Computed values

Crystal & Space group & Functional & Result \\
\hline
monoclinic H1 Lu3 O10 Ta2 & P2$_{1}$/c, No. 14 & r²SCANh & density 9.28 g/cm³; energy above competing phases 23 meV/atom \\
hexagonal C3 Os1 Ta6 & P6$_{3}$/mmc, No. 194 & GGA-PBE & density 15.59 g/cm³; energy above competing phases 33 meV/atom; cohesive energy 8.60 eV/atom; states at Fermi level 0.39 per eV per atom \\
monoclinic I2 Pd1 Rh1 S2 & C2/m, No. 12 & r²SCAN+rVV10 & volume 24.6 Å³/atom \\
Cs3Au3SbP & R3m & HSE & net magnetic moment 0.00 μB/atom \\
Rb2CuHgBr6 & P21/c & r²SCAN+rVV10 & volume 31.2 Å³/atom \\
GaMoO3 & C2/m & r²SCAN+U & density 5.91 g/cm³; energy above competing phases -8 meV/atom \\
orthorhombic Au1 In1 Te2 & Pna2$_{1}$, No. 33 & r²SCAN+rVV10 & density 7.19 g/cm³; cohesive energy 3.10 eV/atom; states at Fermi level 0.003 per eV per atom \\
SrGdCrO4 & C2/m & r²SCAN & density 6.70 g/cm³; energy above competing phases 3 meV/atom; cohesive energy 6.06 eV/atom \\